Computed values

compound  system  theory  remark  result
parallel bilayer of GaSe-type GaTe in AbbA BccB stacking  site letters run upward through the stack, cations lowercase and anions uppercase  rev-vdW-DF2  not checked against measurements  valence band edge E_v relative to the vacuum above the top surface -5.114 eV; conduction band edge with respect to the vacuum level above the slab -4.242 eV
bilayer of BiTeCl (Cl-Bi-Te from the bottom) on BiTeCl (Te-Bi-Cl from the bottom) in AbC AcB stacking  site letters run upward through the stack, cations lowercase and anions uppercase  rev-vdW-DF2  not checked against measurements  valence band edge E_v relative to the vacuum above the top surface -6.009 eV; conduction band edge with respect to the vacuum level above the slab -4.310 eV
2L MoSSe (SMoSe–SeMoS, AbA BcB stacking)  at 4 GPa vertical pressure, sites listed from the bottom up, capitals for anions  rev-vdW-DF2 with spin-orbit coupling  not checked against measurements  valence band maximum at the Γ point with respect to the top-surface vacuum level -5.898 eV; layer-resolved VBM weight (layer 1, numbered bottom to top) 44 %; layer-resolved VBM weight (layer 2, numbered bottom to top) 56 %; conduction band edge E_c at 0.55 of the Γ–K distance from the zone center, relative to the vacuum level on the upper side -4.838 eV; fraction of the CBM state localized on layer 1 from the bottom 62 %; fraction of the CBM state localized on layer 2 from the bottom 38 %
AP-bilayer AlS of the GaSe type in AbbA CbbC stacking  site letters run upward through the stack, cations lowercase and anions uppercase  r²SCAN+rVV10  not checked against measurements  energy of the top of the valence band measured from the vacuum level on the upper side, at 0.30 of the distance from Γ to K -6.219 eV; layer-resolved VBM weight (layer 1, numbered bottom to top) 50 %; layer-resolved VBM weight (layer 2, numbered bottom to top) 50 %; CBM energy at the M point referenced to the top-surface vacuum level -4.067 eV; fraction of the CBM state localized on layer 1 from the bottom 50 %; fraction of the CBM state localized on layer 2 from the bottom 50 %
2D heterojunction of monolayer HfSe2 and polar α-In2Se3-structured monolayer Al2Se3  1×1/1×1 stack, matching strain applied to the polar layer, its 6-fold side facing HfSe2 and its polarization P pointing away  rev-vdW-DF2  not checked against measurements  valence band edge E_v relative to the vacuum above the top surface -5.682 eV; conduction band edge with respect to the vacuum level above the slab -5.217 eV
antiparallel ZnCl2/PtS2 heterobilayer (CdI2-type ZnCl2 on top) in AbC AcB stacking  stacking sequence read from the bottom up, capital letters denote anions, lattice-matched by strain  HSE06 on r²SCAN+rVV10 geometries  not checked against measurements  energy of the top of the valence band measured from the vacuum level on the upper side, at 0.50 of the distance from Γ to K -6.879 eV; layer-resolved VBM weight (layer 1, numbered bottom to top) 98 %; layer-resolved VBM weight (layer 2, numbered bottom to top) 2 %; conduction-band minimum E_CBM at fractional position 0.46 along Γ→M, with the vacuum level above set to zero -4.207 eV; fraction of the CBM state localized on layer 1 from the bottom 99 %; fraction of the CBM state localized on layer 2 from the bottom 1 %
a parallel bilayer of CdI2-type PbBr2 in AbC BcA stacking  sites lettered from the bottom, anions in capitals  r²SCAN+rVV10  not checked against measurements  energy of the top of the valence band measured from the vacuum level on the upper side, at 0.75 of the distance from Γ to K -7.196 eV; layer-resolved VBM weight (layer 1, numbered bottom to top) 50 %; layer-resolved VBM weight (layer 2, numbered bottom to top) 50 %; Γ-point CB edge position vs. top vacuum level -4.099 eV; fraction of the CBM state localized on layer 1 from the bottom 50 %; fraction of the CBM state localized on layer 2 from the bottom 50 %
parallel bilayer of Bi2SeTe2 in AbCaB AbCaB stacking  site letters run upward through the stack, cations lowercase and anions uppercase  optB86b-vdW  not checked against measurements  valence band edge E_v relative to the vacuum above the top surface -5.335 eV; conduction band edge with respect to the vacuum level above the slab -4.692 eV
a bilayer of SnSSe (Se-Sn-S from the bottom) on SnS2 in AbC BaC stacking  sites lettered from the bottom, anions in capitals, strained to a common lattice  rev-vdW-DF2 with spin-orbit coupling  not checked against measurements  valence band maximum at the Γ point with respect to the top-surface vacuum level -6.244 eV; layer-resolved VBM weight (layer 1, numbered bottom to top) 0.00 %; layer-resolved VBM weight (layer 2, numbered bottom to top) 100 %; CBM energy at the M point referenced to the top-surface vacuum level -5.795 eV; fraction of the CBM state localized on layer 1 from the bottom 86 %; fraction of the CBM state localized on layer 2 from the bottom 14 %
Ga2SeTe bilayer of GaSe-type layers in AbbA BccB stacking, the lower layer Te-Ga-Ga-Se and the upper Se-Ga-Ga-Te from the bottom  site letters run upward through the stack, cations lowercase and anions uppercase  r²SCAN+rVV10  not checked against measurements  energy of the top of the valence band measured from the vacuum level on the upper side, at 0.07 of the distance from Γ to K -5.216 eV; layer-resolved VBM weight (layer 1, numbered bottom to top) 50 %; layer-resolved VBM weight (layer 2, numbered bottom to top) 50 %; Γ-point CB edge position vs. top vacuum level -3.754 eV; fraction of the CBM state localized on layer 1 from the bottom 48 %; fraction of the CBM state localized on layer 2 from the bottom 52 %
AlGaS2Se monolayer (α-In2Se3 type, S-Al-Se-Ga-S bottom to top)  reversed polarity (4-fold metal at top), cell clamped to the polar one (4-fold metal at bottom)  DFT (LDA)  not checked against measurements  valence band edge E_v relative to the vacuum above the top surface -5.087 eV; conduction band edge with respect to the vacuum level above the slab -3.857 eV
single CuInP2S6-type layer of CuInP2Se6  ε_xx = ε_yy = +1%, relaxed from a polar configuration, dipole along +z  DFT-PBEsol  not checked against measurements  valence band edge E_v relative to the vacuum above the top surface -5.452 eV; conduction band edge with respect to the vacuum level above the slab -4.491 eV